Simulation summary

compound  case  functional  remark  vacuum-referenced Zr 3d5/2 core-level binding energy calibrated against one experimental peak [eV]
bare monoclinic ZrO2(001)  surface Zr atom (bonded to 5 O; 0.9 Å below the surface's top heavy atom; one of 4 alike)  r2SCAN ΔSCF on r2SCAN+rVV10 geometries  its lab check passed, but had no case like this; the surface is metastable, as it has a lower form; its calibration, in a metal, may not carry over; less sure for a transition metal in a compound  187.20